formula  space group  system  method  remark  ionisation energy [eV]
ferroelectric sodium nitrite(010)  -  t_film = 8.1 Å  HSE06@PBE  -  7.51
trigonal Li₂SnN₂(11-20)  P-3m1  t_film = 4.9 Å  r²SCAN  -  4.42
orthorhombic Sc₂InY₂N₅(010)  Immm  t_film = 9.3 Å  LDA  -  4.00
Cu2AlGaO4  P-3m1  (11-20) surface, 4.4 Å film  r²SCAN+D3(BJ)-ATM  -  4.64
orthorhombic ordered Cd₀.₅Hg₀.₅Te(110)  Pmc2₁  t_film = 11.9 Å  HSE06  -  5.55
monoclinic aluminium tantalate(001)  P2/c  t_film = 4.9 Å  HSE06@PBE  -  7.97
rhombohedral Sb₂SSeTe  R3m  two-dimensional (2D) nanosheet, 2L  r²SCAN+rVV10  doubtful  5.14
trigonal GaAl₂PAs₂(11-20)  P3m1  t_film = 5.9 Å  HSE06@PBE  -  5.76
O3-NaCoO2  R-3m  (11-20) surface, 7.2 Å film  r²SCAN  -  3.50
Ba₂SnPbO₆  -  thin film exposing the (100) face, film thickness ~9 Å  PBEsol+D3(BJ)  -  5.93
TlAlPAs  P3m1  (11-20) surface, 4.1 Å film  PBE0@PBE  -  6.39
tetragonal PbSnO₂  P4/nmm  two-dimensional (2D) nanosheet, 1 monolayer  r²SCAN+D3(BJ)  doubtful  4.37
trigonal ordered Ga₀.₅Al₀.₅N(11-20)  P3m1  t_film = 4.8 Å  LDA  -  5.77
trigonal MgIn₂HfO₆(11-20)  P-3m1  t_film = 5.2 Å  GGA-PBEsol  -  5.56
WSSe  -  two-dimensional (2D) nanosheet  GGA-PBEsol  -  5.39
alpha-quartz GeO2  P3121  (0001) surface, 9.5 Å film  HSE06@PBE  -  9.61